First-principles data

Crystal  Symmetry  Case  Method  Strain normal to the (0001) plane [%]
Ga₃Al₃N₃As₂P  P31m, trigonal  (0001) biaxial strain, ε = -2.4%  DFT-PBEsol  1.285
WMoN₂  P-3m1, trigonal  (0001) biaxial strain, ε = -2%  DFT-PBEsol  1.247
Ta₂V₃Si  P6₃/mmc, hexagonal  (0001) biaxial strain, ε = +4.5%  DFT-r2SCAN  -4.009
WMoS₂Se₂  P3m1, trigonal  (0001) biaxial strain, ε = +1.5%  PBE+D3(BJ)  -0.527
ilmenite NaSbO₃  -  (0001) biaxial strain, ε = +1.2%  DFT-PBE  -0.627
wurtzite BeTe  P63mc  -1.5% biaxial strain in the (0001) plane  DFT-PBE  0.481
WMoO₂S₂  P-6m2, hexagonal  (0001) biaxial strain, ε = +1%  PBE+D3(BJ)  -0.372
Ge₃Si₃N₈  P-6, hexagonal  (0001) biaxial strain, ε = -1.5%  DFT-PBE  0.653
MgZn4O5  R3m  +1.5% biaxial strain in the (0001) plane  DFT-PBE  -1.106
MgZnO2  R3m  +1.6% biaxial strain in the (0001) plane  DFT-PBE  -1.075
Be₃CS  P3m1, trigonal  (0001) biaxial strain, ε = -1.2%  PBE+D3(BJ)  -0.325
W₃MoSe₄Te₄  P3m1, trigonal  (0001) biaxial strain, ε = -1%  rev-vdW-DF2  0.488
ZrC  P6₃mc, hexagonal  (0001) biaxial strain, ε = -2%  DFT-PBEsol  3.227
AlVN₂H  P-6m2, hexagonal  (0001) biaxial strain, ε = +2%  DFT-PBEsol  -0.314
In₃GaSe₃S  P3m1, trigonal  (0001) biaxial strain, ε = +1.2%  PBE+D3(BJ)  -0.928
WCrTe₄  P-6m2, hexagonal  (0001) biaxial strain, ε = +2.4%  rev-vdW-DF2  -2.595